{"compound": "tetragonal HfGeTe", "space_group": "P4/nmm", "measured": "density 9.88 g/cm³ (tetragonal, X-ray density)", "method": "r²SCAN", "density [g/cm3]": 9.77, "energy relative to competing phases [meV per atom]": 32, "cohesive energy [eV atom⁻¹]": 4.90, "electronic DOS g(E_F) [per eV per atom]": 0.13}
{"compound": "trigonal Cs6Fe4O7Te2", "space_group": "P-3m1", "method": "r2SCAN+rVV10", "density [g/cm3]": 5.09, "cohesive energy [eV atom⁻¹]": 4.18}
{"compound": "monoclinic Li6Mn7O16", "space_group": "C2/m", "method": "r2SCAN+U", "density [g/cm3]": 3.91, "energy relative to competing phases [meV per atom]": 94}
{"compound": "BeB2CN4", "space_group": "I-4", "method": "GGA-PBE", "density [g/cm3]": 3.39, "energy relative to competing phases [meV per atom]": 126, "cohesive energy [eV atom⁻¹]": 6.37}